| crystal | system | method | remark | forward barrier Ea,fwd, referenced to the adsorbed reactant [eV] | reverse activation barrier from the separately adsorbed products [eV] |
|---|---|---|---|---|---|
| surface reaction CH₃CH₂OH* → CH₃CH₂O* + H* on the (0001) face of ruthenium at an initial methylcyclopentadienyl (MeCp) coverage of 1.9 nm⁻² | 1.59 nm² surface supercell | r2SCAN+rVV10//rev-vdW-DF2 | the same calculation in rev-vdW-DF2 missed its lab check on clean surfaces' barriers | 0.56 | 1.42 |